First-principles data

| Formula | Theory | Shortest Co-Co bond length at the adsorbate/surface interface [Å] | Closest C(ads)–Co(surf) contact [Å] | r(Co–C) within the adsorbate [Å] | Maximum C-H bond length within the adsorbate [Å] | Longest C–C bond in the adsorbed species [Å] |
|---|---|---|---|---|---|---|
| Co(CH2CHCH) adsorbed on Co(0001) | rev-vdW-DF2 | 2.23 | 2.02 | 2.10 | 1.14 | 1.45 |